{"compound": "bare Mo(110)", "system": "MoO2Cl2 adsorbed on a full inhibitor layer of 1,2,4-triazole (bound by triazole → C2H3N3*; 2.6 per nm²), less one molecule per cell,, 1.54 nm² cell", "method": "optB88-vdW//r2SCAN+rVV10", "remark": "not checked against measurements", "adsorption energy for molecular (undissociated) adsorption, negative if favourable [eV]": -4.61}
{"compound": "adsorbate-free NiO(100)", "system": "etch step *OH + *OH → *O + H2O(g) (H2O forming from OH and a neighbouring OH; once the site has reacted with 2 HCl), 1.38 nm² cell", "method": "HSE06-D3(BJ)//r2SCAN+rVV10", "remark": "not checked against measurements; no Hubbard U; other bonds change too; the initial surface may have a lower form", "ΔE of reaction to fully separated products, at the best site located [eV]": 1.16}
{"compound": "C2H6 on the Si(100)-(2×1):F surface, one F on every dimer atom", "system": "coverage 0.85 per nm², intact", "method": "r2SCAN+rVV10", "remark": "not checked against measurements", "ΔE_ads (negative means binding) [eV]": -0.19}
{"compound": "the gas-phase reaction TaF4Br → TaF3Br + F", "method": "ωB97M-V//PBE0-D3(BJ)", "bond dissociation enthalpy at 298 K [kJ/mol]": 560.3, "ΔG_rxn at 298 K and 1 bar [kJ/mol]": 515, "ΔG_rxn at 500 K and 1 bar [kJ/mol]": 483, "ΔG_rxn at 700 K and 1 bar [kJ/mol]": 452}
{"compound": "Zr replacing Ga at the 180° (21-30) DW in wurtzite-phase GaN", "system": "an IDB* with a kink every 2½ cells, whose step moves those kinks, charge +1, one defect per 87 Å² of wall", "method": "r2SCAN on r2SCAN+rVV10 geometries", "remark": "not checked against measurements; uncorrected for its images' field, which can attract the wall", "defect–domain-wall binding energy (positive = attractive) [eV]": 0.137, "absolute energy difference between the two domains [eV]": 0.000}
{"compound": "dissociation of adsorbed SiClF2 into SiClF* and F* on Si-terminated t-MoSi2(112) (tetragonal)", "method": "rev-vdW-DF2", "remark": "the saddle has no imaginary mode on a rigid slab", "length of the breaking F-Si bond in the transition state [Å]": 1.99, "net charge on the adsorbate at the saddle point (Bader partitioning) [e]": -0.67, "change in forward activation energy on including zero-point energy [eV]": -0.03}
{"compound": "AlH2 adsorbed on the Rh(111) surface", "method": "r2SCAN+rVV10//rev-vdW-DF2", "remark": "the same calculation in rev-vdW-DF2 missed its lab check; a bond is so stretched that an adsorbate may be little more than its pieces; the slab's lower magnetic state isn't used", "ΔE_f vs. Al(s) and H2(g) [eV]": -2.09}
{"compound": "amorphous In-Ga-Zn oxide (In:Ga:Zn = 1:2:1)", "system": "O atom (bonded to 1 In, 1 Ga and 1 Zn; 2.92 Å from the defect) at an O vacancy holding one H (charge -1; as H on metal; the missing O was bonded to 1 Ga and 3 Zn; nearest metals Zn at 1.7 Å, Zn at 1.8 Å, Zn at 2.3 Å, Ga at 2.8 Å and In at 3.5 Å)", "method": "r2SCAN meta-GGA", "remark": "not checked against measurements; a learned potential made the glass; metals trap two of the electrons, and in HSE06 such forms are almost never as stable as charge +1; without the cell's charged background, about 0.2 eV higher per unit of positive charge; with the core hole its sign may differ", "initial-state O 1s core-level shift (CLS) from the mean O binding energy in the defect-free film [eV]": 0.17, "initial-state O 1s core-level shift (CLS) from the same atom's binding energy in the pristine structure [eV]": 0.04}
{"compound": "GaN", "space_group": "P63mc", "system": "slip by 1/3[-12-10] on (10-10), between atomic planes 1.84 Å apart", "method": "LDA on r2SCAN geometries", "remark": "not checked against measurements", "unstable stacking fault energy γ_usf with relaxation only normal to the slip plane [mJ/m²]": 2503}
{"compound": "bare Ru(0001)", "system": "reaction [C2H5O]* + Hf(OtBu)4 → OtBu* + [C2H5O]Hf(OtBu)3 (Hf(OtBu)4 = tetrakis(tert-butoxo)hafnium) at a full inhibitor layer of ethanol (bound by EtOH → C2H5O* + ½ H2; 5.7 per nm²), less one molecule per cell,, 1.57 nm² cell", "method": "optB88-vdW//r2SCAN+rVV10", "remark": "not checked against measurements", "ΔE, separated reactants → adsorbed products [eV]": -0.05}
{"compound": "clean amorphous InGaZnO4 surface", "system": "surface Zn atom (bonded to 3 O, and to O of the adsorbate; 1.5 Å below the adsorbate-free surface's top heavy atom) beside reacted H2O2 (split into HO2 (on Zn) and H (on O)), coverage 0.86 per nm²", "method": "r2SCAN ΔSCF on r2SCAN+rVV10 geometries", "remark": "its lab check passed, but had no case like this; one small patch, and a learned potential made the glass; other products may be lower", "XPS chemical shift of Zn 2p3/2 from the substrate component [eV]": 0.11, "initial-state contribution to the Zn 2p3/2 core-level shift relative to the substrate peak [eV]": -0.12, "final-state term of ΔE_B(Zn 2p3/2) relative to the substrate peak [eV]": 0.23}
{"compound": "SiF4 surface species on a Mo3Si(110) slab with silicon termination", "method": "rev-vdW-DF2", "ΔE_ZPE upon adsorption [eV]": 0.02, "total net Bader charge summed over the adsorbate atoms [e]": -0.06, "adsorption-induced work function shift Δφ for a surface area of 1.35 nm² per adsorbate [eV]": -0.04, "highest-frequency harmonic mode of the adsorbate [cm^-1]": 984}